DFT results

HSE06 predicts that RhCs2Cl4F2 in C2/m has a largest unsigned sphere-projected magnetic moment among rhodium sites of 0.61 μ_B.

HSE06 gives Ca2NiMnO6 in P312 a largest unsigned sphere-projected magnetic moment among manganese sites of 2.59 μ_B.

HSE06 predicts that Pd2CoK2O6 in C2/m has a largest unsigned sphere-projected magnetic moment among cobalt sites of 2.63 μ_B.

HSE06 predicts that CrBa2O4 in P21/m has a largest unsigned sphere-projected magnetic moment among chromium sites of 1.51 μ_B.

HSE06 predicts that FeGdPoO6 in P-31c has a largest unsigned sphere-projected magnetic moment among gadolinium sites of 6.90 μ_B and a largest unsigned sphere-projected magnetic moment among iron sites of 4.06 μ_B.

HSE06 predicts that Ni4ZnO8 in R-3m has a largest unsigned sphere-projected magnetic moment among nickel sites of 1.71 μ_B.

HSE06 gives C17H16ClCuN3O2 in P21 a largest unsigned sphere-projected magnetic moment among copper sites of 0.70 μ_B.

HSE06 predicts that NiLa2O3F2 in Cccm has a largest unsigned sphere-projected magnetic moment among nickel sites of 1.69 μ_B.

HSE06 gives ScTiIrO6 in P-31c a largest unsigned sphere-projected magnetic moment among iridium sites of 0.88 μ_B and a largest unsigned sphere-projected magnetic moment among oxygen sites of 0.13 μ_B.

HSE06 gives C16H40CuN14 in I4/m a largest unsigned sphere-projected magnetic moment among copper sites of 0.62 μ_B.

HSE06 gives RuFeSrO6 in P312 a largest unsigned sphere-projected magnetic moment among iron sites of 2.65 μ_B, a largest unsigned sphere-projected magnetic moment among ruthenium sites of 1.59 μ_B and a largest unsigned sphere-projected magnetic moment among oxygen sites of 0.11 μ_B.

HSE06 gives NiRbCs2Br6 in P-3m1 a largest unsigned sphere-projected magnetic moment among nickel sites of 1.46 μ_B.

HSE06 predicts that OsLi2O4 in P-1 has a largest unsigned sphere-projected magnetic moment among osmium sites of 0.76 μ_B and a largest unsigned sphere-projected magnetic moment among oxygen sites of 0.17 μ_B.

HSE06 gives MgMo2O10P2 in P1 a largest unsigned sphere-projected magnetic moment among molybdenum sites of 1.60 μ_B and a largest unsigned sphere-projected magnetic moment among oxygen sites of 0.13 μ_B.

HSE06 predicts that Ag3UBr2F6 in C2/m has a largest unsigned sphere-projected magnetic moment among uranium sites of 0.86 μ_B.

HSE06 predicts that Mn2BaO4 in P21/m has a largest unsigned sphere-projected magnetic moment among manganese sites of 3.33 μ_B.